{"compound": "Au₁₈Pd₁₃Pt₂", "space_group": "P1, No. 1", "system": "middle pair", "method": "DFT-PBEsol", "shortest Pt···Pt pair distance d_min [Å]": 4.707}